compound; space group; theory; remark; net magnetization [μB/atom]
GeK2Pd2; #139; r²SCAN+rVV10; -; 0.0
NASICON-type AgO12P3Ti2; -; r²SCAN; -; 0.0
Cd2SSe; #33; r²SCAN+rVV10; -; 0.0
Dy2Pd2Si3; Cmcm; r²SCAN; 4f moments left out; 0.0
AsIn4Sb3; #121; HSEsol; -; 0.0
Ag3LiMg; #11; r²SCAN; -; 0.0
Ag16Al8AsGa7S32; #82; r²SCANh; -; 0.0
γ-GaSe; -; r²SCAN+rVV10; -; 0.0
Li2Mg4Zn3; #164; r²SCAN; -; 0.0
K3Se2TaTe2; #62; r²SCAN; -; 0.0
FHfN; #14; r²SCAN; -; 0.0
Cs2NaYBr6; I4/m; r²SCAN+rVV10; -; 0.0
Ra3Sb4; #43; r²SCAN+rVV10; -; 0.0
Hf5TiN5; C2/m; r²SCAN; -; 0.0
Ag2GeS4Zn; #31; HSE; -; 0.0
RuSb2Zr5; #60; GGA-PBEsol; -; 0.0
C3Mo2Nb2; #12; GGA-PBEsol; -; 0.0
Cu3Si; P63/mmc; GGA-PBEsol; -; 0.0
CoOPSc; #129; r²SCAN; the magnetic order is undecided; 0.1
CNTh2; #166; r²SCAN+rVV10; -; 0.0
Ga2S2Te; #9; r²SCAN+rVV10; -; 0.0
inverse spinel O4SnZn2; #74; r²SCANh; -; 0.0
C16LiNb7Zr8; #2; r²SCAN; -; 0.0
HfRh2Si; #225; r²SCAN; -; 0.0